| formula | system | theory | distance of the rhodium atom from its nominal lattice position [Å] |
|---|---|---|---|
| 4H-SiC | Rh-for-Si substitution, 4H polytype, +1 charge state at the silicon h site | r2SCAN | 0.02 |